Calculated properties

r2SCAN on r2SCAN+rVV10 geometries run on bare GaN(10-10), Si atom (bonded to 3 Cl and Si) of intact adsorbed Si2Cl6, coverage 1.01 per nm² (remark: partly dissociated, with a bond stretched by over 18%; at best metastable, as a reacted form is lower) finished: net Bader charge of the silicon atom in the ground state = 1.70 e, final-state Bader charge of Si, including the core-hole charge = 1.22 e, Bader electrons gained by the adsorbate upon core-hole creation (overestimates the charge transfer) = 0.26
HSE06 (relaxed in HSE06) run on interstitial molecular O2 in amorphous indium gallium oxide (In:Ga = 1:5), at a site beside a void where it rests at charge 0 as a triplet O2 molecule, with O bonded to In at 2.55 Å, and O bonded to no metal, Fermi level at the conduction band minimum, against O2 gas (remark: a learned potential made the glass; not checked against measurements, and a related check on crystals missed; without dispersion; one site in one model; includes a lasting rearrangement of the glass) finished: defect formation energy, q = 0 = 1.49 eV
PBEsol on r2SCAN+rVV10 geometries run on KNbO3(001) thin-film capacitor (polar tetragonal P4mm phase) with Ni-terminated NiAl(001) electrodes at zero bias (short circuit), 16 cation planes thick, ending in NbO2 below and KO above, CsCl-type NiAl strained to fit the film, abrupt single-domain model, polarized toward the top interface (remark: not checked against measurements; sensitive to the k-mesh; carriers spilled into the film in r2SCAN+rVV10, so barriers and fields reflect a pinned band edge, not the interface) finished: internal electric field along the film normal (positive along the polarization) = -0.4 MV/cm
hybrid DFT (HSE06) run on ferroelectric orthorhombic HfO2, In-on-Hf substitution, net spin 1 μB at charge 0 and 0 μB at charge -1 (remark: the same atoms are lower as another defect; such energies were too low in their lab check) finished: E_em for electron capture at q = 0 (vertical, if radiative) = 4.01 eV, vertical absorption energy for exciting a valence band electron to the defect at charge 0 = 2.08 eV
r2SCAN+rVV10 run on Nb_3/α-Al2O3(0001) (clean surface), lowest flat-lying form finished: minimum Nb-Nb interatomic distance in the cluster = 2.42 Å, shortest distance to a surface O atom = 2.06 Å, Σq_Bader over the cluster atoms = 1.19 e, net Hirshfeld spin moment of the cluster = 0.9 μB, cluster–support adhesion energy, E_adh (gas-phase cluster fixed in the adsorbed geometry as reference, positive for binding) = 7.07 eV
HSE06-D3(BJ)//r2SCAN+rVV10 run on β-Si3N4(0001) with 6.0 NH2 and 6.0 NH per nm², reaction N-SiH2Me* + NH3 → N-SiHMe(NH2)* + H2 (co-reactant's ligand exchange; following N-H* + SiH3Me → N-SiH2Me* + H2; the grafted Si is bonded to one NH of the surface), 1.50 nm² cell finished: calculated HOMO–LUMO gap of the thin slab before reaction (including surface states) = 4.27 eV, pre-reaction HOMO level of the slab relative to E_vac = -5.05 eV, energy of the slab's lowest unoccupied state relative to the vacuum level before reaction = -0.78 eV, calculated energy gap of the thin slab including surface states at the reaction's saddle point = 4.30 eV, calculated electronic gap of the thin slab model with its surface states following the reaction and release of any volatile product = 4.30 eV, position of the slab's highest filled level on the vacuum scale following the reaction and release of any volatile product = -5.11 eV
RPBE on r2SCAN+rVV10 geometries run on one Re atom on an unsupported 1H-MoS2 monolayer in which a single Mo is replaced with Nb (remark: the same calculation in r2SCAN+rVV10 missed its lab check; a lower state that displaces an atom of the sheet isn't counted) finished: E_bind at the most favourable binding site, free-atom reference, positive when bound = 2.94 eV, most favorable site energy, adatom on the perfect sheet as reference = -1.97 eV
ωB97M-V//ωB97X-D3(BJ) run on gas-phase dissociative ionization e⁻ + AsMe2(OtBu) → AsMe(OtBu)⁺ + CH3 + 2 e⁻ (remark: not checked against measurements) finished: thermochemical threshold E_th(0 K) = 9.67 eV
PBE0-D3(BJ)/SMD//B3LYP-D4 run on the aqueous cleavage of the Si-O bond of Si(OH)2-O in the ring Si(OH)2O(SiH2O)4 (a cluster model of SiO2) by HF with H3PO4, 3 further explicit waters, etchant at 1 mol/L, its parts already together, associative path (remark: this method missed its lab check) finished: free energy of the pre-reaction complex with respect to the isolated reactants at 25 °C = 3.5 kJ/mol, free energy of TS1 (Si–F formation with H transfer) relative to the isolated reactants at 25 °C = 46.4 kJ/mol, Gibbs free energy at 25 °C of adduct intermediate Int1 referenced to the infinitely separated reactants = 27.7 kJ/mol, ΔG of the second intermediate vs. separated reactants (adduct, 25 °C) = 31.9 kJ/mol, TS3 free energy vs. free reactants (Si-O bond rupture, 25 °C) = 39.0 kJ/mol, relative Gibbs energy of the post-reaction complex (25 °C, separated reactants as zero) = 5.4 kJ/mol
DFT (r2SCAN) run on interstitial oxygen near the interface between amorphous HfO2 and the underlying amorphous InGa3Zn2O8, 0.1 Å into the amorphous HfO2 from interface 2, bonded to 1 Hf + 2 O at charge +2, bonded to 2 Hf + 1 In at charge -2, Fermi level at the VBM of amorphous InGa3Zn2O8, against O2 molecules (remark: one site in one model; not checked against measurements) finished: formation energy (q = +1) = 0.67 eV, formation energy (q = 0) = 0.44 eV, formation energy (q = -1) = 1.54 eV
r2SCAN ΔSCF on r2SCAN+rVV10 geometries run on Ge(100)-(2×1), with one OH and one H on each dimer, and every OH on the same side of the row, surface O atom (bonded to Ge, and to Hf of the adsorbate; 0.1 Å above the adsorbate-free surface's top heavy atom) beside reacted HfCp(NMe2)3 (turned into C11H24HfN3 (with H from the slab, on O)), coverage 0.78 per nm² (remark: its lab check passed, but had no case like this; other products may be lower) finished: O 1s binding energy (referenced to the vacuum level of the adsorbate-free surface, calibrated to one measured line) = 534.50 eV
PBEsol on HSE06 geometries run on diamond (C), pair made of a S substitutional and a Si substitutional, charge -1, spin 1/2, about Cs symmetry, nucleus: S with 3 C at 1.72 to 1.97 Å and 1 Si at 1.93 Å, part of the defect, 1.97 Å from the atom with the most spin finished: ³³S quadrupolar coupling constant C_Q = -16.9 MHz, Voronoi spin population of the atom = 0.213 electrons
r2SCAN+rVV10 run on polar orthorhombic (Pca21) Hf0.5Zr0.5O2 with Be on 3.12% of the cation sites and compensating vacancies on 1.56% of the O sites, (001) film at +2% biaxial strain, one quasi-random Zr16Hf15BeO63 cell, uniform polarization reversal with the polar and spacer layers swapping roles finished: V/N_cation at the transition state = 34.63 Å3, calculated band gap (at the transition state) = 4.25 eV
r2SCAN-D4/SMD//B3LYP-D4 with no outer waters run on the aqueous equilibrium [Ce(H2O)9]⁴⁺ + C2H4O7P2⁴⁻ ⇌ [Ce(C2H5O7P2)(OH)(H2O)4] + 4 H2O, ligand, in any protonation state: 1-hydroxyethane-1,1-diphosphonate (remark: the same calculation in ωB97M-V/SMD missed its lab check; the method's mean absolute error on like measurements is 10.1 log units) finished: base-10 logarithm of the binding constant K at 25 °C = 61.3
DFT (r2SCAN) run on carbon dangling bond (three silicon neighbors) with added hydrogen near the interface between SiO2 and the polar faces of 4H-SiC (model 4), 0.9 Å into the 4H-SiC from interface 2, the C face, (000-1), of 4H-SiC against SiO2 (remark: one site in one model; shallow levels aren't counted; a lower structure may be missing) finished: equilibrium defect charge for any Fermi-level position in the band gap of 4H-SiC = 0.00 e
r2SCAN+rVV10 run on bare Au(111), band of the umbrella of CH3 bonded to Si (3 modes per cell) at the reacting site after the step SiMe3(NMe2) → SiMe3* + NMe2*, 1.2 nm² cell (remark: such values missed their lab check in r2SCAN+rVV10; the real surface's full reconstruction is left out; the product may have lower forms) finished: intensity-weighted mean harmonic frequency = 1252 1/cm, harmonic wavenumber after deuteration (H → D) = 982 1/cm
r2SCAN on HSE06 geometries run on B4 ZnO, pair made of a N-on-O substitution and a S-on-O substitution, charge +2, spin 1/2, about C1 symmetry, nucleus: Zn with 3 O at 1.95 to 1.97 Å and 1 N at 2.05 Å, 2.05 Å from the atom with the most spin (remark: the isotropic part lacks core polarization) finished: isotropic part of the zinc-67 hyperfine coupling = -11.7 MHz, b(⁶⁷Zn) (hyperfine convention A∥ = a + 2b) = 1.33 MHz
DD-RSH-CAM run on ScAl7N8 in Cm, Nb on Sc's site, an ordered alloy finished: maximum stable charge state, q_max = 2 e, lowest value of q among the stable charge states = -1 e
PBEsol on rescaled r2SCAN geometries run on Mo2N in No. 141, isolated [110] wire in vacuum, 0.48 nm in diameter,, 9 atoms per repeat, as Mo6N3 (remark: partly reconstructed from the ideal cut; functionals differ widely on its moments) finished: maximum atomic magnetic moment = 0.00 μB
DD-r2SCAN + one-dimensional multiphonon theory with HSE06 coupling run on ZnGaInO4 in No. 10, pair made of a N-on-O substitution and a Sn-on-Ga substitution, with its cations ordered, on the O site with 2 Ga + 2 Zn neighbours at a mean 2.03 Å, net spin 1 μB at charge +3 and 0 μB at charge +2 (remark: one charge is never the lowest (negative U); the pair isn't bound at some charges; other routes probably dominate; such values missed their lab check badly, and real capture can be far faster) finished: direct nonradiative multiphonon electron capture cross section at room temperature, initial charge state +3 = 5.8e-18 cm²
rev-vdW-DF2 run on subsurface interstitial N under the Si-terminated C49-TiSi2(021) surface, axes a < c < b, 1.2 N atoms/nm², most stable site up to 2.37 Å deep (remark: the real surface would probably be partly covered by its own adatoms) finished: ν_min(N) (lowest of 3 modes, fixed host) = 411 1/cm, middle of the three vibrational frequencies of N (host atoms fixed) = 557 1/cm, highest of the three vibrational frequencies of N (host atoms fixed) = 641 1/cm
rev-vdW-DF2 run on AlN(10-10), with one OH on each top Al and one H on each top N, band of the C-H stretch of CH3 bonded to N (the highest in wavenumber of 3 such; one mode per cell) at the reacting site after the step O-H* + Hf(NMe2)4 → O-Hf(NMe2)3* + HNMe2, 0.9 nm² cell (remark: the product may have lower forms) finished: average length of the stretching bonds = 1.102 Å
rev-vdW-DF2 run on AlI3 adsorbed on Al/Co-terminated CoAl(110) precovered with 6.6 CO per nm², 0.91 nm² cell (remark: this method missed its lab check on clean surfaces) finished: adsorption energy (negative values indicate binding) = -1.43 eV
rev-vdW-DF2 run on reaction Rh(EtCp)(chd)* + O* → Rh(chd)* + cyclo[C(CH2CH3)CH(O)CHCHCH]* on Rh(100), chd: 1,3-cyclohexadiene (remark: this method missed its lab check; the path may rise further; only an estimate, as no saddle converged) finished: activation barrier from reactants adsorbed at infinite separation = 0.53 eV
LAK with a full core hole on r2SCAN geometries run on amorphous phase of In-Ga-Zn-O with 2:3:1 cation stoichiometry, O atom (neighbours Ga at 1.83 Å (which has 4 O), In at 2.11 Å (6 O), In at 2.19 Å (6 O)), defect-free, quenched sample 3, 1 eV broadening, energy scale calibrated to ZnO's measured peak (remark: not checked against measurements; a learned potential made the glass) finished: O K-edge XAS peak cross-section (1st of 4 peaks) = 1.16 Mb, σ_peak (O K-edge, 2nd of 4 peaks) = 0.79 Mb, O K-edge XANES peak cross-section (peak 3 of 4) = 0.43 Mb, O K-edge absorption cross section at the 4th of 4 peaks = 0.35 Mb
ωB97X-D3(BJ) run on SiH2I2 + In(CH3)3 → SiHI2CH3 + InH(CH3)2 (gas-phase ligand exchange) finished: activation entropy on the singlet pathway, T = 298 K, p = 1 bar, separated-reactant reference = -199.2 J/(mol K), ΔZPE‡, singlet, vs. separated reactants = 9.1 kJ/mol
PBEsol on HSE06 geometries run on amorphous Al2O3 on amorphous In3GaZn2O8, O vacancy (charge 0; 1.1 Å into the amorphous In3GaZn2O8 from the interface; nearest its centre are Ga at 1.8 Å, In at 1.9 Å and O at 2.7 Å) in a stack (remark: atoms' shifts narrowly missed their lab check; one small model of the interface; includes a wider rearrangement of the stack; atoms move off their sites) finished: defect-induced Ga 2p BE shift in the initial-state approximation (one atom, 1.8 Å from the defect center) = 0.18 eV, defect-induced In 3d BE shift in the initial-state approximation (one atom, 1.9 Å from the defect center) = 0.17 eV, defect-induced O 1s BE shift in the initial-state approximation (one atom, 2.7 Å from the defect center) = 0.06 eV, initial-state ΔBE(O 1s) due to the defect (single atom, 3rd highest ΔBE of 3 site types 2.9 Å from defect center) = -0.09 eV, initial-state O 1s core-level shift (CLS) in binding energy due to the defect for a single atom at 2.9 Å from its centre (2nd highest in value of 3 inequivalent sites there) = 0.00 eV, initial-state O 1s core-level shift (CLS) in binding energy due to the defect for a single atom at 2.9 Å from its centre (highest in value of 3 inequivalent sites there) = 0.26 eV
r2SCAN on PBEsol geometries run on Cu in No. 225, random distribution of Mo on the Cu sublattice, 12.0 per 100 lattice sites, begun with parallel moments (remark: this functional tends to overestimate metals' moments; relaxed without spin) finished: DOS at E_F = 0.46 states/(eV atom)
HSE06 on r2SCAN geometries run on SiC in No. 216, Si-site Mg in the core of the 30° Si-core Shockley partial, Burgers vector 1/6⟨112⟩, line along ⟨110⟩, glide plane (111), core structure: glide set, with its core atoms paired along the line, one defect per 12.3 Å of line (remark: not checked against measurements) finished: most stable charge state at the dislocation core with the Fermi level at mid-gap = 0.00 e, thermodynamically stable defect charge state in bulk, midgap Fermi level = -1 e, charge transition level ε(0/-2) at the dislocation core, relative to the bulk VBM = 2.04 eV, Fermi level above the bulk VBM at which the defect in the bulk changes between charge states +1 and 0 = 0.48 eV, Fermi level above the bulk VBM at which the defect in the bulk changes between charge states 0 and -1 = 0.80 eV, Fermi level above the bulk VBM at which the defect in the bulk changes between charge states -1 and -2 = 1.29 eV
DFT (r2SCAN) run on m-ZrO2, vanadium-on-Zr substitution, net spin 2 μB at charge -1 and 3 μB at charge -2 (remark: such energies were too low in their lab check) finished: vertical electron photoionization energy of the defect in charge state -2 = 1.26 eV
r2SCAN ΔSCF run on amorphous In-Ga-O with In:Ga = 2:1, O atom (neighbours In at 2.02 Å (which has 4 O), In at 2.09 Å (5 O), In at 2.12 Å (4 O); 3.28 Å from the defect) at interstitial H (charge -1; as H on metal; nearest metals In at 1.8 Å, In at 2.0 Å, Ga at 2.7 Å, In at 3.5 Å and In at 3.6 Å) (remark: not checked against measurements; a learned potential made the glass; usually not the lowest form at this charge; includes a lasting rearrangement of the glass; without the cell's charged background, about 0.2 eV higher per unit of positive charge) finished: O 1s core-level binding energy shift relative to the O average in the defect-free film = 0.52 eV
DFT (LDA) run on polar orthorhombic (Pca21) Hf0.5Zr0.5O2, (101) film at +1% biaxial strain, one quasi-random Hf16Zr16O64 cell, uniform polarization reversal with oxygen crossing the cation planes, through Pbcm (remark: not checked against measurements) finished: energy barrier for polarization reversal = 168.5 meV per formula unit, P_s = ΔP/2 along the c axis = 67.9 μC/cm²